First-principles data

* YZnSi [I41md]: r2SCAN meta-GGA Im ε_inter at ħω = 3 eV 12, Im ε_inter at ħω = 5 eV 11
* LaSc3Al4 [Pmma]: r2SCAN meta-GGA Im ε_inter at ħω = 0.5 eV 40, Im ε_inter at ħω = 0.75 eV 40, Im ε_inter at ħω = 1 eV 34, Im ε_inter at ħω = 1.25 eV 31, Im ε_inter at ħω = 1.5 eV 28, Im ε_inter at ħω = 2 eV 23
* MgHf2In5 [Pbam]: r2SCAN meta-GGA Im ε_inter at ħω = 3 eV 16, Im ε_inter at ħω = 5 eV 10
* Y4PtIn3 [P4/mmm]: r2SCAN meta-GGA Im ε_inter at ħω = 3 eV 11, Im ε_inter at ħω = 5 eV 7.9
* Mg2ZnAl3 [Cm]: r2SCAN meta-GGA Im ε_inter at ħω = 0.5 eV 16, Im ε_inter at ħω = 0.75 eV 22, Im ε_inter at ħω = 1 eV 32, Im ε_inter at ħω = 1.25 eV 36, Im ε_inter at ħω = 1.5 eV 57, Im ε_inter at ħω = 2 eV 57
* Hf2Pd9Te [P4/mmm]: r2SCAN meta-GGA Im ε_inter at ħω = 3 eV 20, Im ε_inter at ħω = 5 eV 8.4
* CeRu2Si2 [I4/mmm]: r2SCAN meta-GGA Im ε_inter at ħω = 3 eV 11, Im ε_inter at ħω = 5 eV 10
* YPtCu [P-6m2]: r2SCAN meta-GGA Im ε_inter at ħω = 3 eV 14, Im ε_inter at ħω = 5 eV 7.2